DFT results

Task: estimate the G0W0 with spin-orbit coupling result for Bi1 O2 in C2/c, #15.
Answer: calculated band gap 2.49 eV
Experimentally, it has an optical gap of 2.0 eV (monoclinic, powder, UV-Vis diffuse reflectance).

Task: estimate the the RPA on a second structure type (on r2SCAN's orbitals) result for chalcopyrite AgInS2 in I-42d (type: NaFeO2).
Answer: relative energy of the α-NaFeO2-type form by the RPA 22 meV per atom and absolute RPA energy difference from the α-NaFeO2-type form 22 meV per atom

Task: estimate the r2SCAN+U result for Al3 Ni1 O6 in P1, #1.
Answer: density 4.51 g/cm³ and energy above competing phases 56 meV/atom

Q: What does r2SCAN give for Ir2 Ru1 W1 in P4/mmm, #123?
A: The density is 19.40 g/cm³, the cohesive energy is 7.41 eV/atom and the states at Fermi level is 0.396 per eV per atom.

Q: What does r2SCAN give for Ge3 Si1 Te5 in P-3, #147?
A: The volume is 29.8 Å³/atom.

Task: estimate the HSE06 result for PtMoO5 in P21/c.
Answer: calculated band gap 2.14 eV

Q: What does r2SCAN give for Ag2 Mo1 Pd1 in C2/m, #12?
A: The density is 10.69 g/cm³, the energy above competing phases is 45 meV/atom, the cohesive energy is 3.88 eV/atom and the states at Fermi level is 0.41 per eV per atom.

Task: estimate the r2SCAN result for Fe1 Hf1 Mn1 N3 in Pmn21, #31.
Answer: calculated band gap 0.41 eV

Task: estimate the r2SCAN+U result for Ni1 O2 Zn1 in R-3m, #166.
Answer: largest atomic moment 1.69 μB, magnetisation 0.00 T and lead of parallel spins over the best other order -6.5 meV per magnetic atom

Q: What does r2SCAN give for Ag2MgI4 in I-42m?
A: The volume is 38.1 Å³/atom.

Task: estimate the r2SCAN result for Ag1 O5 Ru1 Ta1 in Pbam, #55.
Answer: density 7.50 g/cm³, energy above competing phases 133 meV/atom and cohesive energy 5.63 eV/atom

Q: What does r2SCAN+rVV10 give for Bi2 Ni2 S5 in C2/m, #12?
A: The density is 6.48 g/cm³, the energy above competing phases is 101 meV/atom and the cohesive energy is 3.74 eV/atom.

Q: What does the RPA on a reaction (on r2SCAN's orbitals) give for Mo1 Nb11 Sb4 in P-4m2, #115 (reaction: uptake_H2)?
A: The energy given off on taking up H2 by the RPA is 0.24 eV per molecule.

Q: What does G0W0@r2SCAN (with r2SCAN's spin-orbit coupling added) give for β-InSe?
A: The calculated least direct gap by G0W0 with spin-orbit coupling is 1.45 eV and the calculated excess of the least direct gap over the band gap by G0W0 with spin-orbit coupling is 0.00 eV.

Task: estimate the r2SCAN result for Br1 O6 Si3 in C2/m, #12.
Answer: formation energy -2.69 eV/atom

Q: What does r2SCAN give for C1 Co2 Mo3 in P4132, #213?
A: The density is 9.29 g/cm³, the energy above competing phases is 126 meV/atom, the cohesive energy is 5.60 eV/atom and the states at Fermi level is 0.87 per eV per atom.

Q: What does r2SCAN+U give for Ga1 In1 O6 V2 in P-1, #2?
A: The largest atomic moment is 1.58 μB, the magnetisation is 0.00 T and the lead of parallel spins over the best other order is -24 meV per magnetic atom.

Task: estimate the r2SCAN+U result for Li10 Mn1 O6 in Pnma, #62.
Answer: formation energy -2.00 eV/atom

Task: estimate the HSE06 result for Fe1 Li1 O4 in P42/n, #86.
Answer: magnetic moment 0.00 μB/atom

Task: estimate the r2SCAN result for Cu3 O6 Y1 in P21/c, #14.
Answer: volume 10.8 Å³/atom

Q: What does r2SCAN give for Co1 Fe2 Ni1 in Fm-3m, #225?
A: The formation energy is -0.08 eV/atom.

Task: estimate the HSE06 result for Ca1 I4 Li4 Se1 in I4/mmm, #139.
Answer: calculated band gap 3.94 eV

Q: What does r2SCAN give for Bi1 In2 Na1 in P4/mmm, #123?
A: The bulk modulus is 37 GPa.

Q: What does r2SCAN+U give for Cu1 Fe1 O6 Sc2 in Ibca, #73?
A: The largest atomic moment is 3.88 μB, the magnetisation is 0.00 T and the lead of parallel spins over the best other order is -5 meV per magnetic atom.

Task: estimate the HSE06 result for β-Mg2SiO4.
Answer: calculated band gap 6.63 eV
As measured, Mg2SiO4 (forsterite, Pnma) has a band gap of 8.8 eV (298 K, approximate value).

Q: What does r2SCAN give for Fe14 Ta9 W3 in R3m, #160?
A: The bulk modulus is 205 GPa.

Q: What does r2SCAN give for Sc2Re in I4/mmm?
A: The density is 7.51 g/cm³, the energy above competing phases is 142 meV/atom, the cohesive energy is 5.25 eV/atom and the states at Fermi level is 1.15 per eV per atom.

Task: estimate the DD-RSH-CAM with spin-orbit coupling result for Mg1 Se1 in F-43m, #216.
Answer: calculated band gap 4.68 eV
Measurements on Mg1 Se1 (zincblende, F-43m) find a band gap of 4.0 eV.

Q: What does r2SCAN give for Co1 Ru3 in P63/mmc, #194?
A: The formation energy is 0.13 eV/atom.

Task: estimate the HSE06 result for Lu2Sc6CrN9 in R-3.
Answer: density 6.39 g/cm³ and energy above competing phases 47 meV/atom

Task: estimate the r2SCAN result for Cd1 S4 Ti2 in Fd-3m, #227.
Answer: bulk modulus 83 GPa

Q: What does r2SCAN give for YHf3N5 in C2/m?
A: The formation energy is -1.93 eV/atom.